- Sr4VMn2O10 (space group I4/mmm, #139): PBE+U lattice parameter along the a axis 3.912 Å, lattice parameter c 27.88 Å